{"compound": "amorphous InGaZnO_x (In/Ga/Zn molar ratio 1/4/1)", "system": "11 non-hydroxyl O atoms (those within 4 Å of the defect) at interstitial H (charge -1; as a hydroxyl; nearest metals Ga at 2.4 Å, Ga at 2.5 Å, In at 2.5 Å, Ga at 3.3 Å and Ga at 3.5 Å)", "method": "DFT-r2SCAN", "remark": "not checked against measurements; a learned potential made the glass; the structure isn't a minimum in HSE06; metals trap two of the electrons, and in HSE06 such forms are almost never as stable as charge +1; includes a lasting rearrangement of the glass; without the cell's charged background, about 0.2 eV higher per unit of positive charge", "site-averaged initial-state O 1s CLBE shift relative to the same sites without the defect [eV]": -0.16}